Simulation summary

reaction Ru(EtCp)(dmpd)* → Ru(dmpd)* + (EtCp)* on Ru(0001) precovered with 7.5 NH per nm², 1.59 nm² cell, dmpd: 2,4-dimethylpentadienyl by RPBE//rev-vdW-DF2 (remark: the layer has a lower arrangement that the search missed; DFT didn't follow the whole path; it binds differently on the clean surface; the clean surface's value is doubtful) -> TS energy shift, covered minus clean surface, gas-referenced 1.39 eV
RuSi (Pm-3m), free-standing 1.86 nm thick (110) film, 9 atomic layers, 300 K, current along [001] by r2SCAN (remark: not checked against measurements) -> ballistic Landauer conductance per width 15.8 G₀/nm, ballistic conductance per unit cross-sectional area 0.660 ×10¹⁵ S/m², per-area ballistic conductance ratio (G/A)/(G/A)_bulk 1.52, ratio of electrical conductivity to that of the bulk for a common constant relaxation time 1.07
Y2Si2O7 glass, one He atom, at one cell's bottleneck, in a ring of 3 Y and 3 O atoms, centred 1.88 Å from the nearest atom of the undisturbed glass, closest contact He to O 2.09 Å, at the transition state by r²SCAN+rVV10 (remark: a learned potential made the glass; bonds of the glass change) -> net atomic charge on He (Bader) -0.04 e, Δr_max of the host atoms 0.95 Å, host strain energy 0.32 eV
4H-SiC, boron-phosphorus pair (B_C–P_C), 4H polytype, charge +1, spin 1/2, on the quasi-cubic site of C and the quasi-cubic site of C, about C1 symmetry, nucleus: Si with 3 C at 1.87 to 1.88 Å and 1 B at 2.01 Å, 2.01 Å from the atom with the most spin by DD-PBE0 on HSE06 geometries (remark: the isotropic part lacks core polarization) -> ²⁹Si a_iso -34.5 MHz, axial spin-dipolar term b of the ²⁹Si A-tensor (A∥ = a_iso + 2b) -21.3 MHz
a single Cl adatom on Ir(110) by r²SCAN+rVV10 (remark: this method missed its lab check on barriers; the program warned about an electronic state; the slab's magnetism may be an artefact) -> activation energy for adatom hopping along the easiest direction 0.303 eV
Cl loss from SiCl3N(C(CH3)(NCH3))(CH3)* to give SiCl2N(C(CH3)(NCH3))(CH3)* + Cl* on the Co/Si-terminated (110) facet of CoSi2 by optB88-vdW//rev-vdW-DF2 (remark: the same calculation in rev-vdW-DF2 missed its lab check; the saddle is mainly another motion than the bond's breaking) -> apparent activation energy relative to the gas-phase reactant -0.40 eV
gaseous In(NH3), name: ammineindium by binary-encounter-Bethe (BEB) theory on Hartree-Fock orbitals with an ωB97M-V threshold (remark: this method missed its lab check) -> maximum total electron-impact ionization cross section 8.97 Å²
one H sitting in an O vacancy of amorphous Sn-Zn oxide having Sn:Zn = 1:2, avg. over sites by DD-PBE0 (remark: a learned potential made the glass; not checked against measurements; some of its traps are shallow in r2SCAN, and may ionise in a larger cell) -> (+1/-1) transition level below the conduction band -0.14 eV, CTL (+1/-1) depth from the CBM, including any downhill hop at each charge -0.26 eV
added helium atom in amorphous Ta36Si14N50, in one cell, at the highest saddle of the easiest endless path, with nearby atoms Si 1.85, N 1.93, N 2.03, Si 2.11, Ta 2.63, Ta 2.69 Å away, without zero-point energy by RPBE on rescaled r²SCAN geometries (remark: not checked against measurements; for H in metallic glasses such barriers are mostly above the measured ones; a learned potential made the glass) -> apparent activation energy of He permeation per atom, gas-phase reference 2.77 eV
A-La2O3, substitutional iron impurity at the lanthanum site, charge +3, spin 2, about C1 symmetry, nucleus: La with 7 O at 2.32 to 2.79 Å, 3.44 Å from the atom with the most spin by r²SCAN on HSE06 geometries (remark: hardly checked against measurements for such a metal; this charge is never the stable one; a lower, rearranged state exists; the isotropic part lacks core polarization) -> ¹³⁹La Fermi contact hyperfine coupling 12.0 MHz, b(¹³⁹La) (A∥ = a_iso + 2b) 2.17 MHz
pristine bixbyite-type In2O3(111), O atom (bonded to C, and to In of the surface; accepting an H bond from O) of intact adsorbed acetylacetone (enol), adsorbate coverage of 0.56 per nm² by r²SCAN ΔSCF on r²SCAN+rVV10 geometries (remark: at best metastable, as a reacted form is lower) -> BE(O 1s) relative to E_vac of the surface prior to adsorption (single-line experimental calibration) 536.22 eV, O 1s core-level shift with respect to the substrate line 1.28 eV, O 1s CLS in the initial-state approximation, relative to the substrate peak 0.15 eV, final-state term of ΔEB(O 1s) relative to the substrate peak 1.13 eV
As vacancy near the interface of Al2O3 on As-terminated In0.5Ga0.5As(001), site 3.8 Å inside In0.5Ga0.5As from interface 1, where the upper (001) face of In0.5Ga0.5As, terminated by As, meets Al2O3, with 2 Ga and 2 In nearest neighbours by TASK (remark: one site in one model; includes a wider rearrangement of the stack; not converged with the cell's size; the same calculation in HSE06 missed its lab check) -> effective correlation energy U (negative for negative-U behavior), charge state 0 -0.04 eV, effective correlation energy U (negative for negative-U behavior), charge state -1 0.08 eV
alpha-Al2O3 (R-3c), Hf on Al's site next to Zr on Al's site, charge -2 by r2SCAN (remark: such values missed their lab check) -> initial-state O 1s ΔBE referenced to the defect-free host (1 atom, distance to defect center 3.3 Å, algebraic minimum over 2 nonequivalent sites at that distance) -1.28 eV, initial-state ΔEB(O 1s) w.r.t. perfect crystal (one atom at r = 3.3 Å from defect center, higher-valued of 2 site types at this r) -1.07 eV, initial-state O 1s BE shift vs. pristine bulk (one atom, 4.7 Å from defect center) -1.22 eV
the reactant complex of the gas-phase protolysis ScCl3 + CH3SH → Sc(CH3S)Cl2 + HCl, singlet by PW6B95-D3(BJ)//ωB97X-D3(BJ) (remark: not checked against measurements) -> enthalpy relative to the separated reactants at 298 K -108.9 kJ mol⁻¹
clean TiN(100), one impact of a neutral 15 eV Ar atom, θi = 0°, aim point 0.1 Å off the centre of the largest gap between the top atoms, impact parameters 1.40 Å and 1.58 Å to two N atoms at the top, T = 0 K, at the instant of maximum force on the projectile by PBEsol on r²SCAN geometries (remark: not checked against measurements; one trajectory, not a mean) -> E_pot relative to the resting slab plus the isolated projectile 8.60 eV
monoclinic HfO2, vacancy-hydrogen pair (v_Hf–H_i), net spin moment: 0 μB for charge +1, 1 μB for charge 0, metastable defect configuration for charge 0 by r2SCAN (remark: one vibration describes it poorly; from an extrapolated curve; such values missed their lab check) -> Huang–Rhys factor for lattice relaxation after the charge-state change 0 → +1, evaluated in charge state +1 28